First-principles data

an O vacancy near the interface of orthorhombic Hf0.5Zr0.5O2(100) on amorphous SiO2, 0.6 Å into the amorphous SiO2 from interface 1, at a site bonded to 1 Hf + 1 Si
functional: HISS
remark: one site in one model; includes a wider rearrangement of the stack; not converged with the cell's size; the same calculation in HSE06 missed its lab check
effective correlation energy U (charge +1): -2.74 eV

cubic BP, Sb_B, neutral, defect concentration 1 × 10²⁰ cm⁻³
functional: r2SCAN + T-matrix and Boltzmann transport
remark: this method missed its lab check; rough, as its electronic state depends on the k-points
mean phonon-defect scattering rate from the force-constant change alone (1.5 THz): 0.27 ns⁻¹
mean phonon-defect scattering rate from the force-constant change alone (2 THz): 0.98 ns⁻¹
mean phonon-defect scattering rate from the force-constant change alone (3 THz): 13 ns⁻¹
mean phonon-defect scattering rate from the force-constant change alone (4 THz): 260 ns⁻¹
mean phonon-defect scattering rate from the force-constant change alone (6 THz): 66 ns⁻¹
mean phonon-defect scattering rate from the force-constant change alone (8 THz): 120 ns⁻¹